monoclinic Be$_{5}$MgN$_{4}$ in P2/m by DFT (PBE) → density 2.85 g/cm³, energy above competing phases 43 meV/atom, cohesive energy 5.13 eV/atom
orthorhombic ordered AuBr$_{0.75}$Cl$_{0.25}$ in Imm2 by r²SCAN+D4 → formation energy -0.16 eV/atom